Calculated properties

Formula	System	Functional	Remark	Result
isolated slab of 5 cation layers cleaved from bulk rutile SnO₂ (P42/mnm) along the (101) plane	bare	one-shot HSE06 on r2SCAN+rVV10 orbitals and geometries	not checked against measurements; a one-shot gap may be too wide; the k-mesh can miss a band edge	electron affinity averaged over both surfaces 6.04 eV; calculated band gap Eg (counting any surface states) 2.3 eV
freestanding (101̄0)-oriented α-Ga₂O₃ (corundum structure, R3̄c) film 7 cation layers thick	indexed on a 5.0 × 5.0 × 13.4 Å cell, bare	one-shot HSE06 on r2SCAN+rVV10 orbitals and geometries	not checked against measurements; the k-mesh can miss a band edge	average bulk-based EA of the two surfaces 4.15 eV
unsupported (111) nanosheet comprising 5 cationic layers of orthorhombic Pbcn-Hf₀.₅Zr₀.₅O₂	indexed on a 4.9 × 5.7 × 5.2 Å cell, Hf and Zr in alternate planes, with 4 H2O taken up on each face per 48 Å² cell	r2SCAN+rVV10	not checked against measurements; some molecules are loosely bound and turn easily; sensitive to the arrangement of H; the k-mesh can miss a band edge	electron affinity from the bulk band edge for the surface with the higher vacuum level 2.21 eV; electron affinity E_vac − EC (bulk EC, lower of the two faces' vacuum levels) 1.46 eV
a free-standing (100) film of 6 cation layers cut from polar orthorhombic (Pca21) ZrO2	polar axis c, with 3 H2O taken up on each face per 26 Å² cell	HSE06 on r2SCAN+rVV10 geometries	not checked against measurements; some molecules are loosely bound and turn easily; sensitive to the arrangement of H; the k-mesh can miss a band edge	electron affinity from the bulk band edge for the surface with the higher vacuum level 1.84 eV; electron affinity E_vac − EC (bulk EC, lower of the two faces' vacuum levels) 1.80 eV
freestanding (112̄0)-oriented α-Al₂O₃ (corundum structure, R3̄c) film 4 cation layers thick	indexed on a 4.8 × 4.8 × 13.0 Å cell, bare	r2SCAN+rVV10	not checked against measurements; the k-mesh can miss a band edge	average bulk-based EA of the two surfaces 1.70 eV
freestanding (211)-oriented antipolar Pbca HfO₂ thin film with a thickness of 4 cation layers	indexed on a 10.0 × 5.2 × 5.0 Å cell, bare	one-shot HSE06 on r2SCAN+rVV10 orbitals and geometries	not checked against measurements; the k-mesh can miss a band edge	average bulk-based EA of the two surfaces 2.25 eV
free-standing wurtzite (P6_3mc) ZnO(101̄0) slab with 6 cation layers	2×1 cell, with 1 × (O replaced by 2 F) on each face per 34 Å² cell	one-shot HSE06 on r2SCAN+rVV10 orbitals and geometries	not checked against measurements; the k-mesh can miss a band edge	average bulk-based EA of the two surfaces 5.54 eV
isolated slab of 6 cation layers cleaved from bulk rutile TiO₂ (P42/mnm) along the (100) plane	2×2 cell, with 1 NH3 taken up on each face per 54 Å² cell	one-shot HSE06 on r2SCAN+rVV10 orbitals and geometries	not checked against measurements; sensitive to the arrangement of H; one-shot gaps come out too wide in this compound; the k-mesh can miss a band edge	average bulk-based EA of the two surfaces 3.34 eV
free-standing wurtzite (P6_3mc) AlN(0001) slab with 10 cation layers	2×2 cell, with 3 × (F⁻ added on the positive face and H⁺ added on the negative face) per 33 Å² cell	one-shot HSE06 on r2SCAN+rVV10 orbitals and geometries	not checked against measurements; sensitive to the arrangement of H; the k-mesh can miss a band edge	electron affinity of the P+ face measured from the bulk EC 5.17 eV; bulk-referenced electron affinity (negative polarization face) -1.35 eV
free-standing (0001) film of 2 cation layers cut from hexagonal (P-3m1) La2O3	indexed on a 3.9 × 3.9 × 6.1 Å cell, bare	HSE06 on r2SCAN+rVV10 geometries	not checked against measurements; the k-mesh can miss a band edge	average bulk-based EA of the two surfaces 1.32 eV
unsupported 6-cation-layer slab model of the (100) surface of cubic fluorite CeO₂ (Fm-3m)	with 3 H2O taken up on each face per 29 Å² cell	r2SCAN+rVV10	not checked against measurements; some molecules are loosely bound and turn easily; sensitive to the arrangement of H; the k-mesh can miss a band edge	electron affinity from the bulk band edge for the surface with the higher vacuum level 4.82 eV; electron affinity E_vac − EC (bulk EC, lower of the two faces' vacuum levels) 4.54 eV